Simulation summary

amorphous In-Zn oxide (In:Zn = 1:3), O atom (neighbours Zn at 1.95 Å (which has 4 O), Zn at 2.01 Å (4 O), Zn at 2.01 Å (3 O), In at 2.08 Å (5 O); 2.77 Å from the defect) at an O vacancy (charge 0; the missing O was bonded to 1 In and 3 Zn; nearest metals Zn at 1.6 Å, Zn at 1.8 Å, In at 1.9 Å, Zn at 3.1 Å and Zn at 3.2 Å) by HSE06 ΔSCF on r2SCAN geometries (remark: not checked against measurements; a learned potential made the glass; it may ionize in a larger cell) -> O 1s core-level binding energy shift relative to the O average in the defect-free film 0.03 eV
(101) surface of α-cristobalite SiO2 with a single-silanol density of 4.9 nm⁻², O atom (in Cl3H2HfO3Zr; bonded to H and Hf; accepting an H bond from O) of the adsorbed product of the step Hf-O-H* + ZrCl4 → Hf-O-ZrCl3* + HCl (earlier: HfCl4 binds at O-H and loses Cl as HCl, then H2O replaces the grafted group's Cl with OH, releasing HCl (three times)), coverage 0.61 per nm² by HSE06 ΔSCF on r2SCAN+rVV10 geometries (remark: not checked against measurements; the product may have lower forms) -> EB(O 1s) − EB(O 1s of O bonded to 2 H in gas-phase H2O) -1.72 eV
amorphous InGaZnO4 with a low mass density of 5.24 g cm⁻³, O atom (of a hydroxyl; neighbours Ga at 1.84 Å (which has 4 O), Zn at 2.00 Å (4 O); H at 0.982 Å; 0.98 Å from the defect) at interstitial H (charge +1; as a hydroxyl; nearest metals Ga at 2.3 Å, Zn at 2.6 Å, Zn at 2.8 Å, Ga at 3.3 Å and In at 3.5 Å) by HSE06 ΔSCF on r2SCAN geometries (remark: a learned potential made the glass; without the cell's charged background, about 0.2 eV higher per unit of positive charge) -> O 1s core-level binding energy shift relative to the O average in the defect-free film 1.89 eV
amorphous In-Ga oxide (In:Ga = 1:2), O atom (neighbours Ga at 1.80 Å (which has 4 O), Ga at 1.83 Å (4 O), In at 2.22 Å (4 O); 3.0 Å from the defect) at an O vacancy (charge 0; the missing O was bonded to 1 In and 3 Ga; nearest metals In at 1.8 Å, Ga at 1.9 Å, Ga at 2.3 Å, Ga at 2.3 Å and Ga at 3.2 Å) by HSE06 ΔSCF on r2SCAN geometries (remark: not checked against measurements; a learned potential made the glass) -> O 1s core-level binding energy shift relative to the O average in the defect-free film -0.03 eV
amorphous indium-zinc oxide (5:1 In:Zn), hydroxyl's O at interstitial H (charge +1) by HSE06 ΔSCF on r2SCAN geometries (remark: a learned potential made the glass; without the cell's charged background, about 0.2 eV higher per unit of positive charge) -> O 1s ⟨ΔEb⟩ over 8 sites (zero at the mean O binding energy of the film without defects) 1.68 eV, shift in O 1s core-electron binding energy (ΔCEBE) from the O average of the film without defects, minimum of 8 sites 1.18 eV, O 1s BE shift vs. the defect-free film's O mean (highest of 8 sites) 2.26 eV
Si(100)-(2×1), with one Cl on each dimer atom, O atom (in Cl2MoO2; bonded to Mo) of reacted MoO2Cl2 (turned into Cl3MoO2 (with Cl from the slab, on Si)), coverage 0.85 per nm² by HSE06 ΔSCF on r2SCAN+rVV10 geometries (remark: not checked against measurements; other products may be lower; less sure, as electrons probably drifted into a level that the hole pulls down) -> ΔBE(O 1s) vs. O bonded to Mo in MoO2Cl2(g) -1.41 eV
Al2O3 on Ge(001), O atom (bonded to 2 Ge at 1.78 to 1.80 Å with an angle of 136°; 0.2 Å into the amorphous Al2O3 from the interface) in a stack by PBEsol ΔSCF on HSE06 geometries (remark: atoms' shifts narrowly missed their lab check; one small model of the interface) -> ΔBE(O 1s) vs. the amorphous Al2O3 interior mean -0.84 eV, initial-state O 1s CLS (vs. a-Al2O3 interior average) 0.68 eV, total minus initial-state O 1s core-level shift (both relative to the mean line inside the amorphous Al2O3) -1.52 eV
SiO2/Si(001) interface, O atom (bonded to 1 P at 1.61 Å and 1 Si at 1.61 Å with an angle of 173°; bonded to the added P; 3.8 Å into the amorphous SiO2 from the interface) at a Si dangling bond (backed by three O) with P in place of the Si (charge 0; 3.1 Å into the amorphous SiO2 from the interface) in a stack by r2SCAN ΔSCF on HSE06 geometries (remark: atoms' shifts narrowly missed their lab check; one small model of the interface) -> O 1s core-level shift relative to the same atom in the defect-free structure 0.02 eV
clean NiSi(010) surface (indexed in Pnma with b as the shortest axis), O atom (in CO; bonded to C) of reacted Mo(CO)6 (split into C5MoO5 (on Ni and Si) and CO (on Ni)), coverage 0.89 per nm² by r2SCAN ΔSCF on r2SCAN+rVV10 geometries (remark: not checked against measurements; the thin slab distorts; the surface is metastable, as it has a lower form; other products may be lower) -> core-level shift (CLS) of O 1s, after addition of the surface's pre-adsorption work function, with respect to O bound to C in the free hexacarbonylmolybdenum(0) molecule -2.27 eV, initial-state part of the O 1s shift (relative to O bonded to C in gaseous hexacarbonylmolybdenum, after adding the adsorbate-free surface's work function) -0.14 eV, final-state (screening) part of the O 1s shift (relative to O bonded to C in gaseous hexacarbonylmolybdenum, after adding the adsorbate-free surface's work function) -2.13 eV
film of HfO2 on SiO2-covered Si(110), mean line of the regular O atoms inside the amorphous SiO2 on the channel's lower face in a stack by PBEsol ΔSCF on HSE06 geometries (remark: one small model of the interface; includes this model's interface dipole) -> O 1s XPS chemical shift referenced to the mean line in the interior of the amorphous SiO2 above the channel -0.07 eV
amorphous In-Ga-Zn oxide (In:Ga:Zn = 2:1:2), O atom (neighbours Zn at 1.93 Å (which has 4 O), In at 2.09 Å (5 O), In at 2.14 Å (6 O); 2.01 Å from the defect) at an O vacancy (charge +2; the missing O was bonded to 2 In and 2 Zn; nearest metals Zn at 1.8 Å, In at 2.3 Å, Zn at 2.9 Å, In at 2.9 Å and Zn at 3.2 Å) by HSE06 ΔSCF on r2SCAN geometries (remark: not checked against measurements; a learned potential made the glass; without the cell's charged background, about 0.2 eV higher per unit of positive charge) -> O 1s core-level binding energy shift relative to the O average in the defect-free film -0.32 eV
non-crystalline Al2O3 layer over a non-crystalline InGaZnO4 underlayer, O atom (bonded to 1 C at 1.39 Å, 1 Al at 1.99 Å and 1 Ga at 2.18 Å; bonded to the added C; 0.2 Å into the amorphous InGaZnO4 from the interface) at C on O's site with added H (charge +3; 0.3 Å into the amorphous InGaZnO4 from the interface) in a stack by PBEsol ΔSCF on HSE06 geometries (remark: atoms' shifts narrowly missed their lab check; one small model of the interface; includes a wider rearrangement of the stack; atoms move off their sites; a lower structure may be missing) -> O 1s core-level shift relative to the same atom in the defect-free structure 1.33 eV, initial-state contribution to the O 1s core-level shift relative to the same atom without the defect 1.46 eV, O 1s chemical shift due to final-state effects, relative to the same atom in the defect-free system -0.13 eV
amorphous In-Ga-Zn-O (In:Ga:Zn = 2:2:1), O atom (neighbours Ga at 1.83 Å (which has 4 O), Zn at 1.99 Å (4 O), In at 2.18 Å (6 O)), defect-free, quenched sample 8 by LAK ΔSCF on r2SCAN geometries (remark: not checked against measurements; a learned potential made the glass) -> O 1s core-level binding energy shift relative to the O average in the defect-free film -0.67 eV
amorphous indium-gallium oxide (1:1 In:Ga), O atom (of a hydroxyl; neighbours In at 2.13 Å (which has 6 O), In at 2.16 Å (5 O), Ga at 2.28 Å (6 O); H at 0.985 Å; 0.99 Å from the defect) at interstitial H (charge +1; as a hydroxyl; nearest metals In at 2.6 Å, Ga at 2.8 Å, In at 2.8 Å, Ga at 3.0 Å and Ga at 3.0 Å) by LAK ΔSCF on r2SCAN geometries (remark: a learned potential made the glass; without the cell's charged background, about 0.2 eV higher per unit of positive charge) -> O 1s core-level binding energy shift relative to the O average in the defect-free film 1.55 eV
amorphous In-Ga-Zn oxide (In:Ga:Zn = 1:1:4), O atom (of a hydroxyl; neighbours Zn at 2.16 Å (which has 5 O), In at 2.20 Å (6 O), In at 2.26 Å (6 O); H at 0.977 Å; 0.98 Å from the defect) at interstitial H (charge +1; as a hydroxyl; nearest metals Zn at 2.5 Å, Zn at 2.5 Å, In at 2.6 Å, Zn at 2.7 Å and In at 2.7 Å) by LAK ΔSCF on r2SCAN geometries (remark: a learned potential made the glass; includes a lasting rearrangement of the glass; without the cell's charged background, about 0.2 eV higher per unit of positive charge) -> O 1s core-level binding energy shift relative to the O average in the defect-free film 1.59 eV
amorphous In-Ga-Zn oxide (In:Ga:Zn = 2:1:1), O atom (neighbours Zn at 1.92 Å (which has 4 O), In at 2.03 Å (6 O), In at 2.13 Å (6 O); 3.4 Å from the defect) at an O vacancy (charge 0; the missing O was bonded to 2 In and 2 Zn; nearest metals In at 1.3 Å, In at 1.8 Å, Zn at 2.3 Å, Zn at 2.7 Å and Ga at 3.5 Å) by r2SCAN ΔSCF (remark: not checked against measurements; a learned potential made the glass; includes a lasting rearrangement of the glass) -> O 1s core-level binding energy shift relative to the O average in the defect-free film -0.72 eV
amorphous indium-zinc oxide (2:1 In:Zn), O atom (neighbours In at 2.11 Å (which has 6 O), In at 2.20 Å (6 O), In at 2.22 Å (6 O), In at 2.58 Å (4 O); 2.79 Å from the defect) at an O vacancy holding one H (charge +1; as H on metal; the missing O was bonded to 3 In; nearest metals In at 2.0 Å, In at 2.1 Å, In at 2.8 Å, In at 3.3 Å and In at 3.7 Å) by HSE06 ΔSCF on r2SCAN geometries (remark: not checked against measurements; a learned potential made the glass; without the cell's charged background, about 0.2 eV higher per unit of positive charge) -> O 1s core-level binding energy shift relative to the O average in the defect-free film 0.02 eV
TiN(001)/a-Al2O3/TiN(001) stack with 5.2 extra O atoms per nm², O atom (bonded to 2 Al at 1.80 to 1.82 Å and 1 Ti at 1.91 Å; 2.5 Å from the defect's centre; 1.8 Å into the amorphous Al2O3 from the electrode's outer plane) at an O vacancy (1.9 Å into the amorphous Al2O3 from the electrode's outer plane) in a stack by r2SCAN ΔSCF (remark: atoms' shifts narrowly missed their lab check; one small model of the interface; the stack has a lower, rebuilt form; the shift's zero is unsure by a few tenths of an eV) -> O 1s binding energy shift with respect to the average in defect-free amorphous Al2O3 at 3–5.5 Å from the metal -0.20 eV
monoclinic HfZrO4 (HZO) (space group Pc, no. 7), nearest-neighbor F_{O}–H_{i} pair, polar orthorhombic phase, Hf and Zr in alternate (001) planes, charge -2, on the O site with 2 Zr at 2.04 to 2.16 Å and 1 Hf at 2.13 Å, atom: O with 2 Hf at 2.05 to 2.14 Å and 2 Zr at 2.06 to 2.88 Å, 2.7 Å from the defect by PBEsol ΔSCF on r2SCAN geometries (remark: such values missed their lab check) -> oxygen 1s core-electron binding energy minus its value at the same site in the defect-free lattice -0.64 eV, ΔEB(O 1s) relative to the perfect-crystal O site average -0.42 eV
beta-gallium oxide, nearest-neighbor C_{O}–H_{i} pair, charge +1, on the O site with 3 Ga at 1.84 to 1.94 Å, atom: O with 1 H at 1.05 Å, 3 Ga at 1.91 to 2.13 Å and 1 O at 2.48 Å, 1.0 Å from the defect by HSE06 ΔSCF on r2SCAN geometries (remark: such values missed their lab check) -> oxygen 1s core-electron binding energy minus its value at the same site in the defect-free lattice 1.83 eV, ΔEB(O 1s) relative to the perfect-crystal O site average 1.96 eV
bare (100) face of MgO, O atom (bonded to H and C, and to Mg of the surface) of intact adsorbed HCOOH, coverage 0.71 per nm² by r2SCAN ΔSCF on r2SCAN+rVV10 geometries (remark: not checked against measurements; at best metastable, as a reacted form is lower) -> BE(O 1s) − BE(O 1s of O bonded to H and C in gaseous HCOOH) -3.56 eV, initial-state part of the O 1s shift (relative to O bonded to H and C in gaseous HCOOH) -1.94 eV, final-state (screening) part of the O 1s shift (relative to O bonded to H and C in gaseous HCOOH) -1.62 eV
alpha-Al2O3 (space group R-3c), interstitial Al, charge -1, atom: O with 4 Al at 1.82 to 2.33 Å, 3.3 Å from the defect by PBEsol ΔSCF on r2SCAN geometries (remark: such values missed their lab check) -> O 1s core-level binding energy shift from the defect-free crystal -1.01 eV
amorphous Si3N4 with NH2 and NH surface densities of 4.3 and 4.3 nm⁻², respectively, O atom (in C6MoO6; bonded to C; 2.2 Å above the adsorbate-free surface's top heavy atom; one of 4 alike) of reacted Mo(CO)6 (turned into C6H2MoNO6 (with NH2 from the slab, on Si)), coverage 0.86 per nm² by HSE06 ΔSCF on r2SCAN+rVV10 geometries (remark: not checked against measurements; one small patch, and a learned potential made the glass; the surface is metastable, as it has a lower form; other products may be lower) -> core-level O 1s binding-energy shift (relative to O bonded to C in gaseous hexacarbonylmolybdenum) -2.52 eV
H_fcc/Ru(0001) at θ_H = 1, O atom (in H2O2; bonded to H and O, and to Ru of the surface) of reacted O3 (split into H2O2 (with H2 from the slab, on Ru) and O (on Ru)), coverage 0.99 per nm² by r2SCAN ΔSCF on r2SCAN+rVV10 geometries (remark: not checked against measurements; other products may be lower) -> O 1s binding energy shift relative to O bonded to O in gas-phase O3, after adding the work function of the adsorbate-free surface -3.79 eV, initial-state O 1s CLS vs O bonded to O in O3(g), with the adsorbate-free surface work function Φ added -0.36 eV, final-state part of ΔBE(O 1s) vs. O bonded to O in O3(g) (work function Φ of the adsorbate-free surface added) -3.43 eV